Calculations on Ag₃Co₃Se₅S in #8 with HSE06 (remark: doubtful: the cell and its end members may not have kept one structure) yield a ΔE_mix vs. R-3m AgCoS₂ and R-3m AgCoSe₂ of 6.143 meV/atom.